{"compound": "Li2SiS3", "space_group": "Cc", "system": "(001) surface", "method": "r²SCAN+rVV10", "E_surf [J/m²]": 0.61}
{"compound": "(103) SrZnAsF surface", "space_group": "P4/nmm", "method": "r²SCAN+rVV10", "E_surf [J/m²]": 0.87}
{"compound": "(11-20) HP-Bi2O3 surface", "method": "r²SCAN+rVV10", "E_surf [J/m²]": 0.70}
{"compound": "Ba4Ti3O10", "space_group": "I4/mmm", "system": "(001) surface", "method": "r²SCAN", "E_surf [J/m²]": 0.39}
{"compound": "(211) Fe6AlB2 surface", "space_group": "Immm", "method": "r²SCAN", "E_surf [J/m²]": 2.32}
{"compound": "(310) Hf4AlSi surface", "space_group": "I422", "method": "r²SCAN+rVV10", "E_surf [J/m²]": 2.52}
{"compound": "(011) Y2Rh3Ga5 surface", "space_group": "Ibam", "method": "r²SCAN", "E_surf [J/m²]": 1.47}
{"compound": "(0001) La3BiO6 surface", "space_group": "R-3", "method": "r²SCAN", "E_surf [J/m²]": 0.64}
{"compound": "(30-31) CaPd6Sb4 surface", "space_group": "P-6m2", "method": "r²SCAN", "E_surf [J/m²]": 0.78}
{"compound": "(110) Tc4FeAl5 surface", "space_group": "Pmmm", "method": "r²SCAN", "E_surf [J/m²]": 1.61}
{"compound": "SrGe2", "space_group": "P-3m1", "system": "(01-11) surface", "method": "r²SCAN", "E_surf [J/m²]": 0.60}
{"compound": "Zn4Sn2O7(O3)", "space_group": "Imm2", "system": "(130) surface", "method": "r²SCAN", "remark": "may be polar", "E_surf [J/m²]": 0.73}